Relaxed structures from a DFT study of these cases:
- a Se vacancy with added F near the interface of h-BN on monolayer WSe2
- a Se vacancy near the interface of h-BN on monolayer WSe2

They can include metastable forms and reference structures, such as a clean host or a free molecule. Learned potentials proposed many of the starting structures, and made any amorphous part.

A periodic cell (B84FN84Se32W16, charge -1), relaxed in r2SCAN+rVV10:
217
Lattice="13.1978 0 0 0 11.4296 0 0 0 16.7688" pbc="T T T"
Se 4.897 1.3 1.544
Se 3.24 4.163 1.544
Se 6.56 4.162 1.544
Se 1.596 7.002 1.539
Se 4.899 7.017 1.549
Se 8.201 7.004 1.539
Se 3.25 9.874 1.54
Se 6.55 9.876 1.54
Se 9.859 9.882 1.54
Se 13.139 9.883 1.54
Se 1.599 1.303 1.555
Se 8.2 1.303 1.555
Se 11.497 1.304 1.559
Se 9.852 4.154 1.556
Se 13.146 4.152 1.557
Se 11.499 7.013 1.551
W 3.251 0.346 3.214
W 6.548 0.348 3.214
W 9.849 0.349 3.219
W 13.149 0.349 3.219
W 1.601 3.206 3.22
W 4.9 3.217 3.195
W 8.2 3.206 3.22
W 11.5 3.205 3.226
W 3.249 6.064 3.212
W 6.551 6.064 3.211
W 9.848 6.062 3.214
W 13.149 6.06 3.215
W 1.589 8.914 3.189
W 4.901 8.923 3.21
W 8.212 8.915 3.19
W 11.499 8.923 3.209
Se 1.606 1.297 4.888
Se 4.897 1.332 4.859
Se 8.192 1.298 4.887
Se 11.497 1.296 4.889
Se 3.256 4.161 4.879
Se 6.544 4.16 4.877
Se 9.846 4.161 4.887
Se 13.152 4.16 4.888
Se 1.6 7.021 4.875
Se 4.9 7.022 4.88
Se 8.197 7.021 4.874
Se 11.498 7.018 4.877
Se 3.22 9.852 4.854
Se 6.579 9.857 4.854
Se 9.846 9.867 4.876
Se 13.152 9.868 4.875
F 4.893 10.803 6.684
B 4.887 10.784 8.166
B 10.539 4.252 8.337
N 11.953 4.525 8.336
B 8.18 5.067 8.35
N 9.597 5.341 8.338
B 9.13 0.169 8.427
N 10.546 0.442 8.369
B 0.175 0.988 8.398
B 11.014 1.802 8.355
N 5.828 2.07 8.445
N 12.427 2.076 8.358
B 2.056 2.618 8.434
B 8.656 2.615 8.393
N 10.072 2.891 8.351
B 6.295 3.423 8.396
B 12.898 3.436 8.353
N 1.112 3.708 8.373
N 7.713 3.705 8.368
B 3.939 4.247 8.411
N 5.355 4.518 8.393
B 1.585 5.067 8.369
N 2.997 5.338 8.392
B 5.824 5.88 8.406
B 12.425 5.885 8.351
N 0.64 6.155 8.355
N 7.24 6.155 8.366
B 3.471 6.698 8.434
B 10.068 6.703 8.355
N 11.483 6.973 8.37
B 1.117 7.516 8.384
B 7.706 7.523 8.383
N 2.525 7.782 8.44
N 9.127 7.79 8.367
B 11.96 8.334 8.36
N 0.174 8.605 8.366
N 6.77 8.605 8.433
B 9.6 9.152 8.384
N 11.017 9.422 8.356
B 0.655 9.968 8.385
N 2.06 10.239 8.434
N 8.665 10.238 8.442
B 11.49 10.783 8.359
N 12.902 11.056 8.369
B 2.541 0.176 8.491
N 3.929 0.456 8.547
B 6.773 0.97 8.493
N 1.58 1.262 8.469
N 8.194 1.26 8.467
B 4.405 1.79 8.488
N 3.466 2.894 8.454
N 4.884 6.963 8.467
B 5.344 8.337 8.482
B 3.014 9.147 8.473
N 4.408 9.401 8.529
B 7.239 9.977 8.479
N 6.322 11.057 8.546
B 10.535 0.436 11.637
N 0.166 0.981 11.645
B 8.178 1.252 11.65
N 11.007 1.797 11.634
B 12.422 2.068 11.633
N 8.651 2.614 11.645
B 10.064 2.885 11.631
N 12.893 3.43 11.632
B 1.11 3.702 11.639
B 7.708 3.702 11.643
N 10.537 4.246 11.625
B 11.951 4.518 11.623
N 1.581 5.063 11.642
N 8.18 5.063 11.637
B 2.996 5.336 11.649
B 9.593 5.335 11.626
N 12.422 5.879 11.625
B 0.639 6.152 11.632
B 7.237 6.152 11.643
N 10.065 6.695 11.627
B 11.479 6.968 11.623
N 1.109 7.512 11.643
N 7.709 7.512 11.649
B 9.121 7.784 11.636
N 11.95 8.328 11.631
B 0.167 8.601 11.637
N 9.594 9.144 11.642
B 11.007 9.417 11.633
N 0.637 9.961 11.649
B 8.649 10.233 11.649
N 11.478 10.777 11.638
B 12.893 11.049 11.64
N 2.523 0.164 11.667
N 9.122 0.164 11.65
B 3.939 0.435 11.657
N 6.766 0.982 11.668
B 1.582 1.252 11.651
N 4.409 1.798 11.672
B 5.822 2.069 11.661
N 2.052 2.614 11.655
B 3.468 2.885 11.658
N 6.295 3.431 11.658
N 3.938 4.247 11.659
B 5.352 4.519 11.654
N 5.824 5.88 11.655
N 3.466 6.696 11.657
B 4.881 6.97 11.655
B 2.524 7.786 11.65
N 5.352 8.329 11.667
B 6.765 8.602 11.655
N 2.994 9.145 11.665
B 4.41 9.42 11.655
N 7.237 9.961 11.666
B 2.053 10.234 11.655
N 4.88 10.778 11.68
B 6.292 11.05 11.655
B 2.524 0.157 14.89
B 9.123 0.157 14.886
N 3.938 0.428 14.91
N 10.537 0.429 14.899
B 0.169 0.974 14.883
B 6.767 0.973 14.889
N 1.582 1.245 14.867
N 8.181 1.245 14.866
B 4.41 1.789 14.906
B 11.009 1.789 14.896
N 5.825 2.062 14.903
N 12.424 2.062 14.893
B 2.054 2.605 14.889
B 8.652 2.605 14.885
N 3.467 2.877 14.905
N 10.066 2.877 14.895
B 6.295 3.422 14.902
B 12.895 3.423 14.895
N 1.111 3.694 14.9
N 7.71 3.694 14.9
B 3.938 4.239 14.902
B 10.537 4.239 14.893
N 5.352 4.511 14.901
N 11.951 4.511 14.891
B 1.582 5.055 14.901
B 8.181 5.055 14.9
N 2.996 5.328 14.9
N 9.595 5.328 14.893
B 5.823 5.872 14.887
B 12.422 5.872 14.879
N 0.638 6.143 14.896
N 7.237 6.143 14.9
B 3.468 6.689 14.886
B 10.067 6.689 14.877
N 4.881 6.96 14.867
N 11.48 6.96 14.855
B 1.111 7.504 14.896
B 7.709 7.504 14.898
N 2.525 7.777 14.898
N 9.124 7.777 14.891
B 5.353 8.32 14.889
B 11.952 8.32 14.879
N 0.168 8.592 14.894
N 6.767 8.592 14.901
B 2.997 9.138 14.902
B 9.595 9.138 14.895
N 4.411 9.409 14.907
N 11.01 9.409 14.894
B 0.639 9.954 14.897
B 7.237 9.954 14.901
N 2.052 10.226 14.9
N 8.652 10.226 14.898
B 4.881 10.77 14.909
B 11.48 10.77 14.898
N 6.295 11.043 14.905
N 12.894 11.043 14.895

A periodic cell (B84FN84Se32W16, charge -1), relaxed in r2SCAN+rVV10:
217
Lattice="13.1978 0 0 0 11.4296 0 0 0 16.7688" pbc="T T T"
Se 1.079 1.166 1.531
Se 4.388 1.171 1.533
Se 7.689 1.17 1.545
Se 10.975 1.176 1.544
Se 2.737 4.026 1.535
Se 6.048 4.027 1.545
Se 12.627 4.029 1.542
Se 1.082 6.877 1.54
Se 4.386 6.871 1.541
Se 2.74 9.734 1.532
Se 6.041 9.737 1.54
Se 12.627 9.737 1.538
Se 9.334 4.03 1.553
Se 7.687 6.887 1.555
Se 10.978 6.881 1.554
Se 9.338 9.739 1.553
W 2.736 0.214 3.198
W 6.038 0.217 3.199
W 9.335 0.218 3.215
W 12.627 0.218 3.196
W 1.082 3.074 3.193
W 4.392 3.076 3.198
W 7.688 3.072 3.216
W 10.985 3.076 3.214
W 2.734 5.926 3.206
W 6.036 5.929 3.214
W 9.333 5.931 3.221
W 12.634 5.929 3.212
W 1.087 8.782 3.194
W 4.388 8.778 3.196
W 7.686 8.791 3.216
W 10.987 8.787 3.215
Se 1.071 1.176 4.846
Se 2.737 9.723 4.847
Se 4.394 1.174 4.851
Se 7.678 1.163 4.879
Se 10.989 1.17 4.877
Se 2.734 4.016 4.869
Se 6.033 4.021 4.878
Se 9.335 4.024 4.885
Se 12.643 4.022 4.876
Se 1.089 6.887 4.874
Se 4.379 6.881 4.874
Se 7.68 6.888 4.883
Se 10.986 6.882 4.883
Se 6.025 9.744 4.873
Se 9.338 9.741 4.882
Se 12.644 9.745 4.872
F 2.703 0.205 6.753
B 2.686 0.201 8.219
N 7.868 3.742 8.347
B 8.336 5.102 8.337
N 9.75 5.375 8.326
B 10.223 6.735 8.34
B 7.863 7.552 8.347
N 9.28 7.824 8.332
B 9.286 0.203 8.386
N 10.698 0.474 8.39
B 6.928 1.02 8.433
N 8.345 1.292 8.394
B 11.169 1.836 8.393
N 12.574 2.112 8.444
B 8.811 2.652 8.36
N 10.223 2.925 8.352
B 6.452 3.466 8.395
B 13.05 3.468 8.429
B 4.091 4.272 8.412
B 10.694 4.286 8.352
N 5.508 4.556 8.397
N 12.104 4.559 8.388
B 1.736 5.097 8.418
N 3.152 5.368 8.399
B 5.976 5.917 8.381
B 12.579 5.917 8.392
N 0.793 6.186 8.412
N 7.393 6.19 8.356
B 3.621 6.73 8.414
N 5.038 7.006 8.4
N 11.635 7.005 8.376
B 1.267 7.547 8.438
B 5.502 8.373 8.402
B 12.112 8.366 8.392
N 0.322 8.631 8.446
N 6.924 8.64 8.369
B 9.756 9.185 8.352
N 11.168 9.455 8.364
B 7.397 10.002 8.395
N 8.813 10.272 8.377
B 11.65 10.818 8.395
N 13.056 11.088 8.446
B 0.338 1.026 8.498
B 4.57 1.819 8.51
N 5.99 2.11 8.452
B 2.201 2.639 8.504
N 3.624 2.918 8.458
N 1.262 3.744 8.452
N 2.68 7.812 8.456
B 3.14 9.187 8.505
N 4.566 9.456 8.455
B 0.812 9.995 8.498
B 5.036 10.829 8.508
N 6.463 11.088 8.451
N 4.121 0.478 8.603
N 1.724 1.306 8.587
N 2.204 10.248 8.587
N 9.269 0.203 11.642
B 10.683 0.475 11.644
B 8.325 1.291 11.642
N 11.154 1.836 11.648
N 8.798 2.652 11.637
B 10.212 2.924 11.634
B 7.855 3.741 11.634
N 10.684 4.285 11.632
B 12.099 4.557 11.64
N 8.327 5.102 11.627
B 9.741 5.373 11.624
N 5.971 5.918 11.644
N 12.569 5.918 11.644
B 7.384 6.19 11.63
N 10.212 6.734 11.626
B 11.627 7.007 11.635
N 7.856 7.551 11.632
B 9.27 7.823 11.627
N 12.097 8.367 11.648
B 6.912 8.64 11.644
N 9.741 9.183 11.635
B 11.155 9.456 11.641
B 8.797 10.272 11.639
N 2.671 0.204 11.692
B 4.082 0.475 11.667
N 0.313 1.02 11.675
N 6.912 1.02 11.659
B 1.73 1.29 11.666
N 4.556 1.837 11.681
B 5.968 2.108 11.659
B 12.57 2.107 11.655
N 2.2 2.654 11.681
B 3.613 2.924 11.671
N 6.442 3.469 11.651
N 13.04 3.469 11.658
B 1.258 3.74 11.663
N 4.085 4.286 11.666
B 5.498 4.558 11.65
N 1.728 5.102 11.664
B 3.143 5.375 11.661
B 0.786 6.191 11.653
N 3.614 6.735 11.664
B 5.027 7.007 11.652
N 1.257 7.551 11.665
B 2.671 7.825 11.665
N 5.499 8.367 11.66
B 0.315 8.642 11.658
N 3.143 9.184 11.681
B 4.555 9.457 11.669
N 0.784 10 11.676
N 7.384 10 11.65
B 2.2 10.275 11.666
N 5.028 10.816 11.68
N 11.625 10.816 11.654
B 6.439 11.088 11.659
B 13.041 11.089 11.663
B 2.669 0.199 14.882
B 9.268 0.199 14.874
N 4.083 0.47 14.89
N 10.682 0.47 14.88
B 0.313 1.016 14.9
B 6.912 1.016 14.897
N 1.727 1.288 14.884
N 8.326 1.288 14.875
B 4.554 1.831 14.903
B 11.153 1.831 14.896
N 5.969 2.104 14.911
N 12.567 2.104 14.909
B 2.198 2.647 14.902
B 8.797 2.648 14.893
N 3.612 2.92 14.912
N 10.211 2.92 14.9
B 6.439 3.465 14.898
B 13.038 3.465 14.899
N 1.254 3.737 14.911
N 7.853 3.737 14.903
B 4.083 4.281 14.902
B 10.682 4.281 14.892
N 5.496 4.554 14.883
N 12.095 4.554 14.878
B 1.726 5.097 14.902
B 8.325 5.098 14.894
N 3.14 5.37 14.91
N 9.739 5.37 14.898
B 5.968 5.914 14.876
B 12.567 5.914 14.874
N 0.783 6.185 14.883
N 7.382 6.185 14.878
B 3.612 6.731 14.9
B 10.211 6.731 14.89
N 5.027 7.003 14.88
N 11.625 7.003 14.874
B 1.255 7.546 14.901
B 7.854 7.546 14.893
N 2.669 7.819 14.913
N 9.268 7.819 14.901
B 5.497 8.363 14.899
B 12.096 8.363 14.896
N 0.312 8.635 14.908
N 6.912 8.635 14.903
B 3.139 9.18 14.904
B 9.739 9.18 14.895
N 4.554 9.451 14.913
N 11.153 9.451 14.905
B 0.784 9.996 14.902
B 7.382 9.996 14.897
N 2.197 10.269 14.889
N 8.796 10.269 14.879
B 5.025 10.812 14.904
B 11.625 10.812 14.899
N 6.44 11.085 14.909
N 13.039 11.085 14.91

A periodic cell (B84FN84Se32W16, charge +1), relaxed in r2SCAN+rVV10:
217
Lattice="13.1978 0 0 0 11.4296 0 0 0 16.7688" pbc="T T T"
Se 1.613 0.984 1.515
Se 8.303 0.984 1.515
Se 11.556 0.977 1.549
Se 3.273 3.872 1.512
Se 6.638 3.867 1.513
Se 1.641 6.692 1.55
Se 8.275 6.692 1.549
Se 3.289 9.506 1.513
Se 6.623 9.511 1.512
Se 4.957 0.979 1.593
Se 0 3.835 1.563
Se 9.912 3.839 1.562
Se 4.958 6.69 1.565
Se 11.557 6.689 1.557
Se 9.913 9.544 1.563
Se 13.196 9.549 1.563
W 0 0.036 3.221
W 9.917 0.035 3.221
W 1.669 2.875 3.211
W 8.247 2.877 3.21
W 11.555 2.87 3.225
W 4.955 3.03 3.172
W 0.006 5.742 3.227
W 3.284 5.74 3.217
W 6.634 5.739 3.216
W 9.912 5.744 3.227
W 1.66 8.585 3.22
W 4.958 8.616 3.208
W 8.251 8.586 3.22
W 11.556 8.588 3.228
W 3.185 11.382 3.172
W 6.732 11.383 3.173
Se 4.957 0.98 4.475
Se 1.642 0.978 4.892
Se 8.275 0.979 4.892
Se 11.557 0.975 4.9
Se 0.011 3.827 4.883
Se 9.901 3.831 4.883
Se 3.294 3.854 4.893
Se 6.617 3.85 4.891
Se 1.65 6.693 4.897
Se 4.959 6.698 4.867
Se 8.266 6.692 4.897
Se 11.557 6.686 4.9
Se 3.299 9.532 4.891
Se 6.613 9.536 4.893
Se 9.906 9.548 4.886
Se 0.005 9.551 4.886
F 4.946 0.976 6.231
N 12.411 2.158 8.344
B 12.882 3.519 8.349
B 10.524 4.335 8.339
N 11.938 4.607 8.326
N 9.581 5.424 8.327
B 12.409 5.968 8.344
N 0.626 6.24 8.34
B 10.053 6.785 8.341
N 9.11 7.874 8.342
N 10.996 9.506 8.344
B 11.467 10.867 8.348
B 9.109 0.254 8.403
N 10.523 0.525 8.355
B 0.157 1.07 8.383
B 10.996 1.886 8.355
B 2.041 2.702 8.447
B 8.639 2.702 8.414
N 10.053 2.974 8.363
N 1.099 3.79 8.372
N 7.696 3.791 8.407
B 3.926 4.333 8.43
N 5.339 4.607 8.421
B 1.569 5.151 8.361
B 8.167 5.151 8.364
N 2.984 5.423 8.367
B 5.81 5.968 8.395
N 7.224 6.24 8.364
B 3.455 6.785 8.38
N 4.868 7.057 8.401
N 11.467 7.057 8.355
B 1.098 7.601 8.358
B 7.695 7.602 8.371
N 2.513 7.874 8.368
B 5.339 8.418 8.429
B 11.939 8.417 8.355
N 0.155 8.689 8.358
N 6.753 8.69 8.412
B 2.984 9.235 8.425
B 9.581 9.235 8.358
B 0.627 10.05 8.378
B 7.223 10.052 8.445
N 2.041 10.323 8.427
N 8.637 10.323 8.389
N 12.882 11.139 8.351
B 2.513 0.254 8.508
B 6.753 1.071 8.53
N 1.569 1.342 8.454
N 8.167 1.342 8.455
N 3.455 2.974 8.491
B 6.282 3.517 8.472
N 4.397 9.507 8.463
B 4.867 10.868 8.548
N 6.283 11.138 8.527
N 3.921 0.524 8.617
B 4.396 1.886 8.577
N 5.813 2.161 8.572
B 10.524 0.526 11.643
N 10.996 1.887 11.638
B 12.41 2.159 11.641
B 10.053 2.976 11.64
N 12.881 3.52 11.636
N 10.524 4.336 11.628
B 11.938 4.609 11.626
N 1.569 5.153 11.644
N 8.168 5.153 11.648
B 9.582 5.425 11.632
N 12.41 5.969 11.621
B 0.626 6.241 11.631
N 10.053 6.785 11.625
B 11.467 7.058 11.621
N 1.097 7.602 11.637
N 7.696 7.602 11.65
B 9.11 7.874 11.637
N 11.938 8.418 11.625
B 0.154 8.691 11.636
N 9.582 9.235 11.64
B 10.996 9.507 11.632
N 11.467 10.867 11.637
B 12.881 11.14 11.647
N 2.511 0.254 11.697
N 9.11 0.254 11.659
B 3.925 0.526 11.708
N 0.154 1.071 11.655
N 6.754 1.071 11.703
B 1.568 1.343 11.677
B 8.168 1.343 11.675
N 4.397 1.887 11.715
B 5.811 2.16 11.704
N 2.04 2.704 11.676
N 8.639 2.704 11.66
B 3.454 2.976 11.691
N 6.282 3.52 11.69
B 1.097 3.792 11.65
B 7.696 3.792 11.666
N 3.925 4.337 11.679
B 5.34 4.609 11.678
B 2.983 5.425 11.658
N 5.811 5.969 11.663
B 7.225 6.241 11.653
N 3.454 6.786 11.656
B 4.868 7.058 11.664
B 2.511 7.874 11.654
N 5.34 8.418 11.674
B 6.754 8.691 11.668
N 2.983 9.235 11.675
B 4.397 9.507 11.688
N 0.626 10.051 11.652
N 7.225 10.051 11.681
B 2.04 10.323 11.675
B 8.639 10.323 11.66
N 4.868 10.867 11.711
B 6.282 11.14 11.7
B 2.515 0.25 14.912
B 9.115 0.25 14.897
N 3.93 0.521 14.94
N 10.528 0.521 14.906
B 0.16 1.066 14.902
B 6.759 1.066 14.919
N 1.573 1.338 14.888
N 8.172 1.338 14.887
B 4.402 1.882 14.928
B 11.001 1.882 14.899
N 5.816 2.155 14.939
N 12.415 2.155 14.911
B 2.045 2.698 14.896
B 8.644 2.698 14.889
N 3.459 2.97 14.914
N 10.058 2.97 14.893
B 6.288 3.515 14.92
B 12.886 3.515 14.904
N 1.103 3.787 14.907
N 7.702 3.787 14.909
B 3.93 4.331 14.917
B 10.529 4.331 14.901
N 5.344 4.604 14.925
N 11.943 4.604 14.906
B 1.573 5.148 14.91
B 8.173 5.148 14.909
N 2.988 5.42 14.925
N 9.587 5.42 14.914
B 5.815 5.965 14.902
B 12.414 5.964 14.888
N 0.63 6.236 14.903
N 7.229 6.236 14.911
B 3.459 6.781 14.906
B 10.059 6.781 14.894
N 4.873 7.053 14.887
N 11.472 7.053 14.872
B 1.102 7.597 14.9
B 7.701 7.596 14.902
N 2.516 7.869 14.917
N 9.116 7.869 14.909
B 5.345 8.412 14.895
B 11.944 8.413 14.882
N 0.16 8.684 14.894
N 6.759 8.684 14.9
B 2.988 9.23 14.916
B 9.587 9.23 14.904
N 4.403 9.502 14.921
N 11.001 9.502 14.901
B 0.63 10.045 14.909
B 7.23 10.045 14.914
N 2.044 10.318 14.925
N 8.643 10.318 14.916
B 4.873 10.862 14.933
B 11.472 10.862 14.907
N 6.287 11.135 14.942
N 12.886 11.135 14.921

A periodic cell (B84FN84Se32W16, charge +1), relaxed in r2SCAN+rVV10:
217
Lattice="13.1978 0 0 0 11.4296 0 0 0 16.7688" pbc="T T T"
Se 1.76 0.337 1.539
Se 5.064 0.334 1.54
Se 8.363 0.331 1.539
Se 11.68 0.34 1.526
Se 3.415 3.188 1.549
Se 6.717 3.187 1.54
Se 8.375 6.046 1.537
Se 11.668 6.04 1.546
Se 5.052 6.054 1.538
Se 0.115 8.896 1.549
Se 3.411 8.888 1.526
Se 6.718 8.905 1.544
Se 10.016 8.895 1.538
Se 0.112 3.187 1.56
Se 10.016 3.191 1.55
Se 1.765 6.04 1.558
W 1.772 2.239 3.219
W 5.071 2.239 3.217
W 8.366 2.232 3.214
W 11.652 2.226 3.22
W 0.112 5.092 3.225
W 3.42 5.084 3.221
W 6.709 5.113 3.19
W 10.024 5.093 3.22
W 8.362 7.942 3.211
W 11.657 7.941 3.213
W 1.776 7.956 3.215
W 5.065 7.96 3.209
W 0.114 10.811 3.209
W 3.403 10.784 3.188
W 6.71 10.81 3.212
W 10.047 10.814 3.187
Se 1.772 0.323 4.874
Se 5.036 0.315 4.858
Se 8.391 0.311 4.855
Se 11.665 0.324 4.888
Se 0.112 3.18 4.887
Se 3.419 3.185 4.897
Se 6.718 3.219 4.861
Se 10.009 3.187 4.894
Se 1.771 6.047 4.886
Se 8.357 6.042 4.879
Se 11.662 6.048 4.896
Se 5.07 6.052 4.88
Se 0.114 8.902 4.876
Se 3.417 8.906 4.885
Se 6.718 8.906 4.885
Se 10.012 8.911 4.871
F 6.726 1.28 6.646
B 6.746 1.269 8.148
N 1.089 3.992 8.349
N 11.932 4.806 8.34
B 1.56 5.351 8.349
B 12.4 6.167 8.331
N 0.616 6.44 8.328
B 10.043 6.981 8.34
N 11.458 7.256 8.324
B 1.088 7.8 8.346
N 2.501 8.071 8.348
B 11.929 8.618 8.344
N 10.988 9.705 8.347
N 12.878 11.337 8.341
B 2.512 0.453 8.38
N 3.921 0.725 8.426
N 10.525 0.723 8.419
B 0.151 1.269 8.352
N 1.564 1.542 8.358
B 10.991 2.085 8.414
N 12.406 2.357 8.358
B 2.034 2.904 8.392
N 10.053 3.175 8.447
B 12.874 3.718 8.351
N 7.689 3.986 8.426
B 3.917 4.535 8.427
B 10.517 4.531 8.384
N 5.328 4.81 8.44
B 8.157 5.341 8.386
N 2.973 5.624 8.362
N 9.574 5.62 8.354
B 5.8 6.164 8.404
N 7.216 6.434 8.38
B 3.445 6.983 8.366
N 4.858 7.254 8.384
B 7.685 7.796 8.396
N 9.1 8.07 8.35
B 5.331 8.614 8.427
N 0.146 8.889 8.356
B 2.977 9.431 8.381
B 9.569 9.437 8.369
N 4.386 9.698 8.43
B 0.622 10.249 8.352
N 2.035 10.521 8.355
N 8.63 10.52 8.411
B 11.461 11.066 8.371
B 9.101 0.461 8.454
N 8.181 1.542 8.499
B 4.397 2.093 8.479
N 5.79 2.372 8.514
B 8.635 2.888 8.47
N 3.441 3.178 8.457
B 6.267 3.711 8.47
N 6.745 8.879 8.452
B 7.208 10.249 8.465
B 4.871 11.06 8.463
N 6.269 11.316 8.5
N 2.457 0.44 11.648
B 10.47 0.712 11.645
N 0.101 1.256 11.636
B 1.515 1.528 11.642
N 10.942 2.073 11.645
B 12.356 2.345 11.637
N 1.986 2.889 11.645
B 9.998 3.161 11.647
N 12.828 3.706 11.633
B 1.044 3.978 11.635
N 10.471 4.522 11.642
B 11.885 4.794 11.631
N 1.516 5.338 11.633
B 2.93 5.611 11.642
B 9.528 5.611 11.642
N 12.357 6.155 11.624
B 0.573 6.427 11.625
N 3.401 6.971 11.643
N 10 6.972 11.635
B 11.414 7.243 11.626
N 1.044 7.788 11.625
B 2.459 8.06 11.635
B 9.057 8.06 11.643
N 11.885 8.604 11.625
B 0.102 8.876 11.625
N 2.929 9.421 11.644
N 9.529 9.42 11.645
B 10.942 9.693 11.634
N 0.573 10.237 11.63
B 1.987 10.509 11.639
N 11.414 11.053 11.638
B 12.827 11.325 11.633
N 9.057 0.44 11.657
B 3.873 0.712 11.657
N 6.7 1.257 11.667
B 8.113 1.528 11.65
N 4.343 2.073 11.665
B 5.758 2.344 11.656
N 8.585 2.89 11.66
B 3.401 3.161 11.654
N 6.229 3.707 11.666
B 7.643 3.978 11.658
N 3.872 4.522 11.655
B 5.287 4.794 11.658
N 8.115 5.339 11.655
N 5.758 6.156 11.658
B 7.172 6.428 11.654
B 4.815 7.244 11.651
N 7.644 7.788 11.653
N 5.286 8.604 11.656
B 6.701 8.878 11.656
B 4.344 9.694 11.652
N 7.172 10.237 11.662
B 8.585 10.51 11.652
N 4.814 11.053 11.662
B 6.229 11.327 11.654
B 2.466 0.435 14.901
B 9.064 0.435 14.904
N 3.879 0.707 14.909
N 10.478 0.707 14.905
B 0.109 1.251 14.904
B 6.708 1.251 14.913
N 1.523 1.524 14.906
N 8.122 1.524 14.914
B 4.351 2.067 14.895
B 10.949 2.068 14.889
N 5.764 2.339 14.918
N 12.363 2.339 14.908
B 1.995 2.884 14.89
B 8.594 2.884 14.893
N 3.408 3.156 14.877
N 10.007 3.156 14.875
B 6.237 3.7 14.909
B 12.836 3.7 14.901
N 1.052 3.973 14.906
N 7.651 3.973 14.911
B 3.88 4.516 14.895
B 10.479 4.516 14.89
N 5.294 4.788 14.913
N 11.893 4.788 14.904
B 1.523 5.333 14.901
B 8.122 5.333 14.906
N 2.938 5.605 14.911
N 9.537 5.605 14.91
B 5.764 6.149 14.907
B 12.364 6.149 14.898
N 0.579 6.422 14.901
N 7.178 6.422 14.912
B 3.408 6.966 14.907
B 10.007 6.966 14.905
N 4.822 7.239 14.911
N 11.421 7.239 14.903
B 1.051 7.782 14.884
B 7.65 7.782 14.893
N 2.465 8.054 14.906
N 9.064 8.054 14.909
B 5.294 8.599 14.891
B 11.893 8.599 14.883
N 0.109 8.871 14.865
N 6.708 8.871 14.877
B 2.937 9.415 14.9
B 9.536 9.415 14.901
N 4.352 9.688 14.907
N 10.95 9.688 14.901
B 0.58 10.231 14.884
B 7.179 10.231 14.893
N 1.994 10.503 14.904
N 8.593 10.503 14.908
B 4.823 11.048 14.905
B 11.421 11.048 14.898
N 6.237 11.319 14.915
N 12.836 11.32 14.904
